First-principles data

Within LAK on r²SCAN geometries, a Zn atom (bonded to 4 O; 1.68 Å from the defect) at an O vacancy (charge 0; the missing O was bonded to 4 Zn; nearest metals Zn at 1.7 Å, Zn at 1.8 Å, Zn at 2.0 Å, Zn at 3.1 Å and Zn at 3.3 Å) in Ga-Zn-O in the amorphous phase (Ga:Zn at. ratio 1:2) (remark: such values missed their lab check; a learned potential made the glass) is found to have a zinc-67 quadrupolar coupling C_Q of -18.3 MHz.
A Zn atom (bonded to 5 O; 3.96 Å from the defect) at interstitial H (charge -1; as H on metal; nearest metals Zn at 1.7 Å, Zn at 2.0 Å, Zn at 2.4 Å, Zn at 2.5 Å and Zn at 2.9 Å) in Ga-Zn-O in the amorphous phase (Ga:Zn at. ratio 1:5) was studied in LAK on r²SCAN geometries (remark: such values missed their lab check; a learned potential made the glass; usually not the lowest form at this charge), where its zinc-67 quadrupolar coupling C_Q equals -11.5 MHz.
A Zn atom (bonded to 4 O at 1.94 to 2.04 Å) in amorphous In-Ga-Zn-O (In:Ga:Zn = 2:1:3) (melt-quench model no. 5, without defects) was studied in LAK on r²SCAN geometries (remark: such values missed their lab check; a learned potential made the glass), where its zinc-67 quadrupolar coupling C_Q equals 20.1 MHz.
A Zn atom (bonded to 4 O at 1.91 to 2.04 Å) (the lower in coupling of 2 such) in amorphous In-Zn oxide (In:Zn = 1:5) (defect-free, quenched sample 4) was studied in r²SCAN with semicore states (remark: such values missed their lab check; a learned potential made the glass), where its zinc-67 quadrupolar coupling C_Q equals 16.1 MHz.